1. anatase TiO2 (I41/amd), (100) surface, 7.6 Å film: optB88-vdW electron affinity (EA) 5.2 eV [experiment: TiO2 (anatase, I41/amd): electron affinity = 3.9 eV]
2. BaHfAl4 (F-43m, no. 216), Ta_Hf, 1-in-4 replacement: DFT-PBE electronic density of states near the Fermi level (within about 0.4 eV) 0.589 states/eV per atom
3. ordered W0.5Mo0.5Te0.5Se1.5, sheet: HSE06@PBE computed electronic band gap 1.8 eV
4. 2H-SiC (10-10) (P63mc, no. 186), 16.0 Å layer with hydrogen surface passivation: DFT-PBEsol ionization energy 4.9 eV